Calculated properties

When MgGeTeO6 (space group P42nm) is calculated with r²SCAN+rVV10, the volume is 10.2 Å³/atom.
We ran r2SCAN meta-GGA on the Pu-Cu compound Pu$_{2}$Cu$_{7}$ (space group Cmcm) and found that its magnetic moment is 1.28 μB/atom.
When K$_{2}$O$_{8}$RbScV$_{2}$ (space group P$\bar{3}$m1) is calculated with r2SCAN meta-GGA, the formation energy is -2.79 eV/atom.
We ran r²SCANh on manganese tin oxide (MnSn$_{7}$O$_{16}$) (space group Immm) and found that its density is 6.81 g/cm³ and its energy above competing phases is 25 meV/atom.
We ran r2SCAN meta-GGA on the Y-Au-Sn compound Y$_{2}$AuSn (space group Amm2) and found that its density is 7.87 g/cm³, its energy above competing phases is 17 meV/atom, its cohesive energy is 4.64 eV/atom and its states at Fermi level is 0.35 per eV per atom.
We ran r2SCAN meta-GGA on the (001) surface of Sr5Si3 (space group I4/mcm) and found that its work function is 3.55 eV.
When Ag2CdSiO4 (space group I-4) is calculated with r²SCAN+rVV10, the formation energy is -1.49 eV/atom.
When Y31ZrAg32 (space group Im-3m) is calculated with r2SCAN meta-GGA, the volume is 23.7 Å³/atom.
When the Ba-Pt-Au compound Ba$_{2}$PtAu (space group Amm2) is calculated with r2SCAN meta-GGA, the magnetic moment is 0.00 μB/atom.
When the (10$\bar{1}$2) surface of gadolinium zirconium nitride (Gd$_{2}$ZrN$_{3}$) (space group P$\bar{3}$m1) is calculated with r2SCAN meta-GGA, the work function is 1.80 eV.
We ran r²SCAN+rVV10 on cadmium tin arsenide (CdSn$_{2}$As$_{2}$) (space group I4$_{1}$/amd) and found that its bulk modulus is 53 GPa.
We ran r2SCAN meta-GGA on scandium hafnium nitride (Sc$_{2}$Hf$_{3}$N$_{4}$) (space group C2/m) and found that its formation energy is -1.83 eV/atom.
We ran the study of adsorption in HSE06 (starting from r²SCAN's structures) on the (010) surface of CaLaMnNbO6 (space group Pc) and found that its adsorption energy of H by HSE06 is 0.29 eV.
We ran r2SCAN meta-GGA on Zr3CdO (space group Cmcm) and found that its formation energy is -1.22 eV/atom.
We ran r²SCAN+rVV10 on silver vanadium oxide (AgV$_{3}$O$_{8}$) (space group C2/m) and found that its magnetic moment is 0.00 μB/atom.
When the (100) surface of TiV4W (space group F-43m) is calculated with r2SCAN meta-GGA, the work function is 3.69 eV.